Computed values

With r2SCAN, we obtain for CaYPd5As2 (P4/mmm) a ΔE_f of -0.78 eV/atom.
With r²SCAN+rVV10, we obtain for TlLi2Br3 (P-4m2, #115) a 6s orbital population per Tl atom (occupied states) of 1.9, an occupied Tl 6s band centre relative to the VBM of -3.34 eV, a 6p orbital population per Tl atom (occupied states) of 0.8, a 4p orbital population per Br atom (occupied states) of 5.6 and an occupied Br 4p band centre relative to the VBM of -1.41 eV.
Calculations on CuPS3 (C2/m, #12) with r2SCAN yield a formation energy relative to the convex hull of 65 meV atom⁻¹, a crystal binding energy relative to isolated atoms of 3.47 eV/atom and a crystal density of 2.95 g/cm3.
With HSE06, we obtain for BeNa4F6 (Cc, #9) a theoretical direct gap E_g^dir of 8.10 eV and a theoretical E_g (with SOC) of 8.10 eV.
Calculations on PuCs2Cl6 (P-3m1, #164) with r²SCAN+rVV10 yield an electron band mass of 36.00 mₑ.
Calculations on CoNbB2 (Pnma, #62) with r2SCAN yield a maximum spin moment within an atomic sphere of 1.12 μ_B, an average spin splitting in the highest 1 eV of occupied states of 0.050 eV and a splitting between spin-up and spin-down bands averaged over the bottom 1 eV of empty states of 0.057 eV.
With r2SCAN, we obtain for antiperovskite Mn3CuN (Pm-3m) a G-modulus of 98.6 GPa, a Young's modulus of 237 GPa, a Poisson's ratio ν of 0.20, a crystal density of 6.60 g/cm3, a bulk modulus of 132 GPa and a universal anisotropic index of 0.06.
With r2SCAN, we obtain for MoTa4Hf (C2/m, #12) a real part of the relative permittivity at 633 nm of -4.2 and an absorptive part ε_2 of the complex permittivity for 633 nm light of 17.